Within HSE06, Al on C's site next to interstitial C in C (Fd-3m) (charge 0, spin 1/2, about C1 symmetry, nucleus: C with 3 C at 1.33 to 1.44 Å, part of the defect and with the most spin) is found to have a principal ¹³C hyperfine value (smallest in size) of 8.99 MHz, a principal ¹³C hyperfine value (middle in size) of 10.7 MHz, a principal ¹³C hyperfine value (largest in size) of 251 MHz and a core-polarization part of the isotropic ¹³C hyperfine coupling of -95.9 MHz.
An Al_Si-Al_Si pair in zinc-blende silicon carbide (3C polytype, charge -1, spin 1/2, about C2v symmetry, nucleus: C with 4 Si at 1.88 to 1.90 Å, 6.17 Å from the atom with the most spin, mean of 2 alike) was studied in HSE06, where its principal ¹³C hyperfine value (smallest in size) equals 1.57 MHz, its principal ¹³C hyperfine value (middle in size) equals 1.59 MHz, its principal ¹³C hyperfine value (largest in size) equals 9.14 MHz and its core-polarization part of the isotropic ¹³C hyperfine coupling equals -2.77 MHz.